First-principles data

[DFT-PBEsol] Li₂NiHfS₄ [P2/m, no. 10]: lowest optical phonon at the zone centre (negative if imaginary) = -100.9 cm⁻¹
[DFT (LDA)] AgIn [P4/mmm, no. 123], +3.6% biaxial strain in the (001) plane, other dimensions held: lowest optical phonon at the zone centre (negative if imaginary) = 65.20 cm⁻¹